{"formula": "TlBiMo2O6", "sg": "Pmm2", "xc": "r²SCAN+rVV10", "density of states N(E) averaged over approximately E_F ± 0.2 eV [states/eV per atom]": 0.262}
{"formula": "K2CoPtF6", "sg": "P4/mmm", "xc": "WC", "remark": "doubtful: a missing or small moment may come from starting with too little spin, or none", "density of states N(E) averaged over approximately E_F ± 0.2 eV [states/eV per atom]": 0.707, "spin polarization near the Fermi level [%]": -81.19}
{"formula": "CSi5", "sg": "I-4m2", "case": "+2.25% shear strain between [100] and [001]", "xc": "PBE", "density of states N(E) averaged over approximately E_F ± 0.2 eV [states/eV per atom]": 0.057}
{"formula": "ordered MoSi1.5Ge0.5", "sg": "Amm2", "xc": "AM05", "density of states N(E) averaged over approximately E_F ± 0.2 eV [states/eV per atom]": 0.094}
{"formula": "CsTiCl3", "sg": "P63/mmc", "case": "-0.5% biaxial strain in the (0001) plane", "xc": "vdW-DF-cx", "density of states N(E) averaged over approximately E_F ± 0.2 eV [states/eV per atom]": 0.542, "spin polarization near the Fermi level [%]": 87.97}
{"formula": "IrPt2NiSi4", "sg": "Pm", "xc": "LDA", "density of states N(E) averaged over approximately E_F ± 0.2 eV [states/eV per atom]": 0.243}
{"formula": "Hf3VN4", "sg": "Pm-3m", "case": "on the lattice of Hf3TiN4", "xc": "PBE", "remark": "doubtful", "density of states N(E) averaged over approximately E_F ± 0.2 eV [states/eV per atom]": 0.399, "maximum spin magnetic moment on a single atom [μ_B]": 1.715}
{"formula": "Os", "sg": "P63/mmc", "case": "at 5 GPa", "xc": "LDA", "density of states N(E) averaged over approximately E_F ± 0.2 eV [states/eV per atom]": 0.585, "mean Fermi speed [10⁵ m/s]": 8.076}
{"formula": "PbSi4CGe4", "sg": "R3m", "case": "at 6 GPa", "xc": "revTPSS", "density of states N(E) averaged over approximately E_F ± 0.2 eV [states/eV per atom]": 0.242}
{"formula": "Bi2O2Te", "sg": "R-3m", "case": "on the lattice of Bi2O2Se", "xc": "r²SCAN+D4", "density of states N(E) averaged over approximately E_F ± 0.2 eV [states/eV per atom]": 0.138}
{"formula": "CoNi2Si6", "sg": "Immm", "case": "+2.25% biaxial strain in the (001) plane", "xc": "PBEsol", "density of states N(E) averaged over approximately E_F ± 0.2 eV [states/eV per atom]": 0.170, "strain energy per atom [meV/atom]": 12.88, "⟨σ_∥⟩ (tension positive) [GPa]": 6.847}
{"formula": "Li3Cd", "sg": "Fm-3m", "xc": "revPBE", "density of states N(E) averaged over approximately E_F ± 0.2 eV [states/eV per atom]": 0.448, "mean Fermi speed [10⁵ m/s]": 7.903, "C11 [GPa]": 17.85, "C12 [GPa]": 20.53, "C44 [GPa]": 18.64}
{"formula": "Pt3Cd3Ga2", "sg": "Pmm2", "case": "+1.6% uniaxial strain along [001]", "xc": "r²SCAN+rVV10", "density of states N(E) averaged over approximately E_F ± 0.2 eV [states/eV per atom]": 0.310}
{"formula": "Ta3Nb2C5", "sg": "C2/m", "case": "+1.2% biaxial strain in the (001) plane", "xc": "PBE", "density of states N(E) averaged over approximately E_F ± 0.2 eV [states/eV per atom]": 0.342, "strain energy per atom [meV/atom]": 6.632, "⟨σ_∥⟩ (tension positive) [GPa]": 7.832}
{"formula": "Pd3Au3Ge2", "sg": "R-3m", "case": "at 4 GPa", "xc": "LDA", "density of states N(E) averaged over approximately E_F ± 0.2 eV [states/eV per atom]": 0.398}
{"formula": "RuSi2", "sg": "Fm-3m", "case": "on the lattice of CoSi2", "xc": "AM05+SOC", "density of states N(E) averaged over approximately E_F ± 0.2 eV [states/eV per atom]": 0.593, "mean Fermi speed [10⁵ m/s]": 6.405}
{"formula": "VPtNi", "sg": "Imm2", "case": "+2% uniaxial strain along [100]", "xc": "LDA", "density of states N(E) averaged over approximately E_F ± 0.2 eV [states/eV per atom]": 0.831, "mean Fermi speed [10⁵ m/s]": 3.353}
{"formula": "Zr3TiN4", "sg": "P4/mmm", "case": "-0.75% biaxial strain in the (001) plane", "xc": "LDA", "density of states N(E) averaged over approximately E_F ± 0.2 eV [states/eV per atom]": 0.377, "strain energy per atom [meV/atom]": 2.590, "⟨σ_∥⟩ (tension positive) [GPa]": -5.370}
{"formula": "ordered NbSeS0.5Te0.5", "case": "2D slab, on the lattice of Mo2Se2STe", "xc": "PBEsol", "density of states N(E) averaged over approximately E_F ± 0.2 eV [states/eV per atom]": 0.854}
{"formula": "TiWC", "sg": "P3m1", "xc": "PBEsol", "density of states N(E) averaged over approximately E_F ± 0.2 eV [states/eV per atom]": 0.345, "mean Fermi speed [10⁵ m/s]": 2.229, "modulus of rigidity (Hill average) [GPa]": 124.9, "E_Hill [GPa]": 322.5, "C11 [GPa]": 474.4, "C12 [GPa]": 170.8}
{"formula": "cubic perovskite BaRuO3", "sg": "Pm-3m", "case": "at 6 GPa", "xc": "PBEsol", "density of states N(E) averaged over approximately E_F ± 0.2 eV [states/eV per atom]": 0.710, "spin polarization near the Fermi level [%]": 2.52, "maximum spin magnetic moment on a single atom [μ_B]": 0.532}
{"formula": "A15 Nb3Si", "sg": "Pm-3n", "case": "on the lattice of Nb3Ge", "xc": "WC", "density of states N(E) averaged over approximately E_F ± 0.2 eV [states/eV per atom]": 1.336}
{"formula": "SnSSe", "sg": "R3m", "xc": "r²SCAN", "density of states N(E) averaged over approximately E_F ± 0.2 eV [states/eV per atom]": 0.274, "mean Fermi speed [10⁵ m/s]": 5.113}
{"formula": "LaNi2", "sg": "Fd-3m", "case": "on the lattice of ZrNi2", "xc": "PBEsol", "density of states N(E) averaged over approximately E_F ± 0.2 eV [states/eV per atom]": 0.576, "maximum spin magnetic moment on a single atom [μ_B]": 0.000}